r²SCAN predicts that Y2GaSe in Cmcm has an optical dielectric constant (real part, 633 nm) of 0.47 and an ε2 at 633 nm of 10.

r²SCAN gives Zr8Ag in I4/mmm an optical dielectric constant (real part, 633 nm) of -5.1 and an ε2 at 633 nm of 16.

r2SCAN+rVV10 gives AuSn2GeTe4 in P2/m an optical dielectric constant (real part, 633 nm) of -11 and an ε2 at 633 nm of 35.

r²SCAN predicts that Ta2C (tantalum hemicarbide) in P-31m has an optical dielectric constant (real part, 633 nm) of 6.7 and an ε2 at 633 nm of 19.